Crystal & Case & Method & n(589 nm) with excitonic effects \\
\hline
wurtzite magnesium telluride & - & HSE06+BSE & 2.743 \\
chalcopyrite GaAlN$_2$ & +2.4% (100) biaxial strain & HSE06+BSE & 2.275 \\